Computed values

[PBEsol+DMFT] hexagonal Cr₂FeN in P6₃/mmc: highest long-lived on-site d-electron moment in the paramagnetic (PM) phase = 0.628 Bohr magnetons, max. instantaneous d moment = 2.046 Bohr magnetons, quasiparticle mass renormalisation = 1.687
[PBEsol+DMFT] InCo2AsP in Fmm2, on the lattice of MgCo2AsP: highest long-lived on-site d-electron moment in the paramagnetic (PM) phase = 0.186 Bohr magnetons, max. instantaneous d moment = 1.367 Bohr magnetons, quasiparticle mass renormalisation = 1.339